GeLa2MgO6 in P2_1/c, monoclinic, (100)-oriented surface / r2SCAN meta-GGA / surface energy: 1.38 J/m²
FeMoO4 in Pnc2 / r2SCAN+U / largest atomic moment: 3.96 μB / magnetisation: 0.00 T / lead of parallel spins over the best other order: -73 meV per magnetic atom
CoRu2 in P-3m1 / r2SCAN meta-GGA / density: 11.34 g/cm³ / energy above competing phases: 85 meV/atom / cohesive energy: 5.69 eV/atom / states at Fermi level: 0.87 per eV per atom
Mn2O5P in C2/c, monoclinic / r2SCAN+U / lead of the best altermagnetic order over the best other: 0.0 meV per magnetic atom
AlNTi in R-3m, rhombohedral / r2SCAN meta-GGA / density: 4.31 g/cm³ / cohesive energy: 5.61 eV/atom / states at Fermi level: 0.382 per eV per atom
Ca2O5Sc2 in Cmcm, orthorhombic / the RPA on formation and cohesion (on r2SCAN's orbitals) / formation energy by the RPA: -3.56 eV per atom / cohesive energy by the RPA: 6.15 eV per atom
AlHf2O3 in P2_1/m, monoclinic / r2SCAN meta-GGA / formation energy: -2.57 eV per atom
Al2MnO5 in Cmcm, orthorhombic / HSE06 hybrid DFT / calculated band gap: 2.75 eV